formula, space group, method, real permittivity ε′ at 633 nm, "optical dielectric constant (imaginary part, 633 nm)"
Ti2SbS, "R3m, rhombohedral", r²SCAN, 0.59, 22
ScAuZn, "P-6m2, hexagonal", r²SCAN, -5.9, 14